First-principles data

Compound	Symmetry	Theory	Result
monoclinic Sr₂CuAsN	P2₁/m	DFT (r2SCAN)	electrons per atom (filled shells, Cu 3d) 9.6; band centre from the Fermi level (filled shells, Cu 3d) -2.97 eV; electrons per atom (filled shells, As 4s) 1.8; band centre from the Fermi level (filled shells, As 4s) -10.25 eV; electrons per atom (filled shells, As 4p) 4.5; band centre from the Fermi level (filled shells, As 4p) -1.95 eV
tetragonal FeRh₅Ga₂	I4/mmm	DFT (r2SCAN)	electrons per atom (filled shells, Ga 4p) 2.1; band centre from the Fermi level (filled shells, Ga 4p) -4.50 eV
monoclinic V₆Rh₅Pd	Pm	DFT (r2SCAN)	electrons per atom (filled shells, V 3d) 3.8; band centre from the Fermi level (filled shells, V 3d) -2.13 eV; electrons per atom (filled shells, Rh 4d) 8.2; band centre from the Fermi level (filled shells, Rh 4d) -3.39 eV; electrons per atom (filled shells, Pd 4d) 9.1; band centre from the Fermi level (filled shells, Pd 4d) -4.15 eV
rhombohedral Ca₃HgI₈	R3̄m	r²SCAN+rVV10	electrons per atom (filled shells, Hg 5d) 10; band centre from the valence band top (filled shells, Hg 5d) -5.88 eV; electrons per atom (filled shells, I 5p) 5.6; band centre from the valence band top (filled shells, I 5p) -1.38 eV
triclinic C₁₂H₁₄MnN₄O₁₄	P1̄	r²SCAN+U+rVV10	electrons per atom (filled shells, N 2p) 2.0; band centre from the valence band top (filled shells, N 2p) -8.49 eV; electrons per atom (filled shells, H 1s) 0.5; band centre from the valence band top (filled shells, H 1s) -7.59 eV
monoclinic C₉H₁₅GdO₁₂	Cc	r²SCAN+rVV10	electrons per atom (filled shells, Gd 5d) 1.1; band centre from the valence band top (filled shells, Gd 5d) -4.10 eV; electrons per atom (filled shells, Gd 4f) 7.0; band centre from the valence band top (filled shells, Gd 4f) -2.65 eV; electrons per atom (filled shells, H 1s) 0.4; band centre from the valence band top (filled shells, H 1s) -6.59 eV
BaTe2F10	C2/c	r²SCAN+rVV10	electrons per atom (filled shells, Ba 5p) 6.0; band centre from the valence band top (filled shells, Ba 5p) -9.60 eV; electrons per atom (filled shells, Te 5s) 1.6; band centre from the valence band top (filled shells, Te 5s) -7.31 eV; electrons per atom (filled shells, Te 5p) 1.5; band centre from the valence band top (filled shells, Te 5p) -4.53 eV
triclinic EuMo(PO₄)₂	P1̄	r²SCAN+U	electrons per atom (filled shells, P 3p) 1.0; band centre from the Fermi level (filled shells, P 3p) -6.82 eV; electrons per atom (filled shells, O 2p) 5.0; band centre from the Fermi level (filled shells, O 2p) -4.59 eV
rhombohedral La₂YMg₉	R3̄m	DFT (r2SCAN)	electrons per atom (filled shells, La 5d) 2.9; band centre from the Fermi level (filled shells, La 5d) -1.10 eV; electrons per atom (filled shells, La 4f) 0.1; band centre from the Fermi level (filled shells, La 4f) -0.64 eV; electrons per atom (filled shells, Y 4d) 2.4; band centre from the Fermi level (filled shells, Y 4d) -1.06 eV
MgMnPd2	I4/mmm	DFT (r2SCAN)	electrons per atom (filled shells, Mn 3d) 5.4; band centre from the Fermi level (filled shells, Mn 3d) -3.64 eV; electrons per atom (filled shells, Pd 4d) 9.5; band centre from the Fermi level (filled shells, Pd 4d) -3.58 eV
triclinic SrAg(HF₂)F₄	P1̄	DFT (r2SCAN)	electrons per atom (filled shells, Ag 4d) 8.9; band centre from the valence band top (filled shells, Ag 4d) -2.83 eV; electrons per atom (filled shells, H 1s) 0.3; band centre from the valence band top (filled shells, H 1s) -5.62 eV; electrons per atom (filled shells, F 2p) 5.6; band centre from the valence band top (filled shells, F 2p) -1.85 eV
Rb2CeBiSe4	P2/m	r²SCAN+rVV10	electrons per atom (filled shells, Rb 4p) 6.0; band centre from the valence band top (filled shells, Rb 4p) -11.82 eV; electrons per atom (filled shells, Ce 5d) 1.7; electrons per atom (filled shells, Ce 4f) 1.2; band centre from the valence band top (filled shells, Ce 4f) -0.26 eV; electrons per atom (filled shells, Bi 6s) 2.0